splitting of adsorbed MoCl into molybdenum and chlorine adatoms on the (321) face of molybdenum already covered with 16.2 silicon atoms per square nanometer, 1.11 nm² of surface per periodic cell by rev-vdW-DF2 (remark: the surface itself rearranges) -> r(Mo···Cl) of the scissile bond in the transition structure 3.39 Å, imaginary frequency of the transition state (magnitude, rigid slab) 40 1/cm, net charge on the adsorbate at the saddle point (Bader partitioning) -0.53 e, ZPE(TS) − ZPE(reactant state) -0.01 eV
Cl loss from adsorbed MoO(NH)Cl4 to give MoO(NH)Cl3* and Cl* on β-Mo2N(001) with Mo/N termination by rev-vdW-DF2 -> r(Mo···Cl) of the scissile bond in the transition structure 2.95 Å, imaginary frequency of the transition state (magnitude, rigid slab) 23 1/cm, net charge on the adsorbate at the saddle point (Bader partitioning) -2.49 e, ZPE(TS) − ZPE(reactant state) -0.01 eV
the reaction MoCl2* + H* → MoCl* + HCl* on Si-terminated tetragonal MoSi2(112) by rev-vdW-DF2 -> r(Mo···Cl) of the scissile bond in the transition structure 3.10 Å, d(Cl–H) at the transition state for the incipient bond 1.31 Å, imaginary frequency of the transition state (magnitude, rigid slab) 36 1/cm, net charge on the adsorbate at the saddle point (Bader partitioning) -0.05 e, ZPE(TS) − ZPE(reactant state) -0.02 eV